Computed values

## Sc2As [P-62m], (10-10) surface, 6.3-Å-thick slab
MS-PBEl results
work function: 3.37 eV

## La3Zn2Ga [Cmmm], (100) surface, 10.5-Å-thick slab
GGA-PBEsol results
work function: 2.94 eV

## Fe3Pd5 [P4/mmm], (110) surface, 5.7-Å-thick slab
r²SCAN results
work function: 4.63 eV

## VSiTe [P4/nmm], two-dimensional (2D) nanosheet, 2L
WC results
work function: 4.51 eV

## GeSi3C3Sn [Amm2], (010) surface, 17.2-Å-thick slab
r²SCAN results
work function: 4.95 eV

## PtTe5 [P2/m], (100) surface, 10.2-Å-thick slab
r²SCAN results
work function: 4.90 eV

## NdRu2Ge2 [I4/mmm], (100) surface, 8.4-Å-thick slab
vdW-DF2 results
work function: 4.09 eV

## Hf2Pt2GaBi [I-42d], (110) surface, 8.9-Å-thick slab
LDA results
work function: 4.33 eV

## Co3Pd [P63/mmc], (0001) surface, 8.2-Å-thick slab
PBEsol+SOC results
work function: 5.04 eV

## Pt6Ag5 [C2/m], (100) surface, 7.4-Å-thick slab
HSE results
remark: doubtful: the k-mesh, or the interpolation on it, may be too coarse
work function: 5.29 eV

## Y3NiIn5, (10-10) slab, with a thickness of about 13 Å, orientation given in the ordered crystal's own axes
HSE results
remark: doubtful
work function: 3.71 eV

## Pb2CdS3 [Immm], (100) surface, 6.0-Å-thick slab
WC results
work function: 4.44 eV

## Ti4C3Bi [R-3m], (11-20) surface, 4.7-Å-thick slab
HSE results
work function: 3.86 eV

## IrRh2Pt [R-3m], (11-20) surface, 6.8-Å-thick slab
r²SCAN results
work function: 4.74 eV

## Mn3Rh, (111) slab, t ≈ 8 Å, outermost Mn atoms replaced with Ir
BLYP results
work function: 4.70 eV

## Ru2IrCo4 [R3m], (11-20) surface, 6.5 Å film
vdW-DF-C09 results
work function: 4.41 eV